Simulation summary

Te-doped diamond (Fd-3m) with [Te] = 2.8×10²¹ cm⁻³ (1.56 at.% on C sites), periodic array of neutral dopants, at the undoped r2SCAN lattice, site symmetry 3m / DFT (r2SCAN) (remark: not checked against measurements; another form is close in energy, and other methods may prefer it) / average Te nearest-neighbor distance 1.916 Å / minimum nearest-neighbour distance of Te 1.904 Å / d<sub>max</sub>(Te–NN) 1.954 Å / displacement of the Te atom from its ideal lattice site 0.24 Å / average first-nearest-neighbor (1NN) distance at the host site prior to substitution 1.541 Å / calculated ΔE<sub>g</sub> from dopant-induced strain only -0.124 eV